DFT results

Within a learned potential, on slabs that it relaxed and DFT didn't, Zr3CsN4 (space group R-3m, no. 166) is found to have a fractional contribution of the dominant facet family to the Wulff surface area, using MLFF-relaxed rather than DFT-relaxed slabs of 66 %, a Wulff shape elongation (MLIP-relaxed slabs, no DFT relaxation) of 1 and a Wulff particle sphericity Ψ (surface slabs relaxed by a machine-learning force field, not DFT) of 0.61.